ZrO2:(Al,F) in the polar Pca2₁ phase, 12.5% cation-site Al and 6.25% anion-site F, zero external stress, single Zr28Al4O60F4 SQS cell, concerted ferroelectric switching via tetragonal geometry / HSE06 on r2SCAN+rVV10 geometries (remark: the polar phase is strongly distorted; a more distorted form of the stress-free polar phase is lower) / calculated band gap (at the transition state): 5.69 eV
perovskite LaAlO3, (001) film at -3% biaxial strain, space group I4/mcm / DD-PBE0 on r2SCAN+rVV10 geometries (remark: not checked against measurements) / calculated band gap: 4.78 eV
aluminum–yttrium co-doped tetragonal HfO2 (P42/nmc), on 6.25% and 6.25% of cation sites respectively, with 3.12% of O sites vacant as compensation, fully relaxed, single Hf28Al2Y2O62 SQS / HSE06 on r2SCAN+rVV10 geometries (remark: not checked against measurements; the tetragonal cell is distorted, and is tetragonal only on average) / calculated band gap (counting any defect levels): 5.92 eV
rock salt AlN with Ca on 25% of the cation sites and Zr on 25% of the cation sites, stress-free, one quasi-random Al24Ca12Zr12N48 cell / r2SCAN meta-GGA (remark: the same calculation in HSE06 missed its lab check) / calculated band gap (counting any defect levels): 1.83 eV
P21/c HfO2 co-doped with 6.25% Y and 6.25% Sc on the cation sublattice, charge-compensated by vacancies on 3.12% of O sites, fully relaxed, single Hf28Y2Sc2O62 SQS / r2SCAN meta-GGA (remark: not checked against measurements) / calculated band gap (counting any defect levels): 4.31 eV
vacancy-compensated Ba-doped Pca2₁ ZrO2, Ba on 6.25% of cation sites and vacancies on 3.12% of O sites, fully relaxed, single Zr30Ba2O62 SQS / HSE06 hybrid DFT (remark: not checked against measurements) / calculated band gap (counting any defect levels): 5.28 eV
polar o-HfO2 co-doped on the cation sublattice with La (6.25%) and Ta (6.25%), (001) film, in-plane biaxial strain 0%, a single quasi-random Hf28La2Ta2O64 configuration / DFT-LDA (remark: not checked against measurements) / calculated band gap (counting any defect levels): 3.65 eV
planar-constrained hexagonal h-Al0.75Sc0.25N with 12.5% of the cations replaced by Y, fully relaxed, single Al30Sc12Y6N48 SQS / HSE06 on r2SCAN+rVV10 geometries (remark: this method missed its lab check) / calculated band gap (counting any defect levels): 2.67 eV
Ga-doped monoclinic Hf0.5Zr0.5O2 (P21/c) with Ga on 6.25% of cation sites and charge-compensating vacancies on 1.56% of O sites, coherent with the (001) plane of the polar phase at -2% biaxial strain, in its own most stable orientation, one SQS supercell (Hf15Zr15Ga2O63) / HSE06 on r2SCAN+rVV10 geometries (remark: not checked against measurements) / calculated band gap (counting any defect levels): 5.35 eV
Zr-doped SrTiO3 perovskite (7 Zr replacing Ti per 8 f.u.), one SQS supercell relaxed to zero stress, P-1 symmetry / DFT-LDA (remark: not checked against measurements) / calculated band gap: 3.10 eV
w-Al0.75Sc0.25N with Be at 12.5% of the metal sites and charge-balancing vacancies at 4.17% of the N sites, fully relaxed, single Al30Sc12Be6N46 SQS / HSE06 on r2SCAN+rVV10 geometries (remark: this method missed its lab check) / calculated band gap (counting any defect levels): 3.33 eV
wurtzite-structure ZnO with 25% of its cation sites occupied by Mg, fully relaxed, single Zn36Mg12O48 SQS / DFT-LDA (remark: the same calculation in HSE06 missed its lab check) / calculated band gap (counting any defect levels): 1.40 eV
vacancy-compensated Y-doped Pca2₁ Hf0.5Zr0.5O2, Y on 6.25% of cation sites and vacancies on 1.56% of O sites, coherent with the (001) plane of the polar phase at +3% biaxial strain, in its own most stable orientation, one SQS supercell (Hf15Zr15Y2O63) / GGA-PBEsol (remark: not checked against measurements) / calculated band gap (counting any defect levels): 3.48 eV
single WS2 layer in the AcA position atop an AbA BaB-stacked MoS2 homobilayer, stacking listed bottom to top, anions in uppercase, layers strained to a common in-plane lattice constant / HSE06 on r2SCAN+rVV10 geometries (remark: not checked against measurements) / calculated band gap: 1.53 eV
gallium-doped tetragonal Hf0.5Zr0.5O2 (space group P42/nmc) with Ga on 12.5% of its cation sites and compensating vacancies on 3.12% of its O sites, coherent with the (001) plane of the polar phase at +2% biaxial strain, in its own most stable orientation, one SQS supercell (Hf14Zr14Ga4O62) / DFT-LDA (remark: not checked against measurements; the tetragonal cell is distorted, and is tetragonal only on average) / calculated band gap (counting any defect levels): 3.69 eV
P42/nmc tetragonal HfO2 containing 6.25% yttrium and 6.25% tantalum on the metal sites, fully relaxed, single Hf28Y2Ta2O64 SQS / DFT-LDA (remark: not checked against measurements; the tetragonal cell is distorted, and is tetragonal only on average) / calculated band gap (counting any defect levels): 3.82 eV